Computed values

crystal, symmetry, case, method, density of states within about 0.2 eV of the Fermi level [states/eV per atom], energy relative to the unstrained cell [meV/atom], "mean in-plane stress, positive in tension [GPa]"
Ge2SiC, P-4m2, +1% biaxial strain in the (001) plane, revPBE+D3(BJ), 0.042, 2.016, 1.963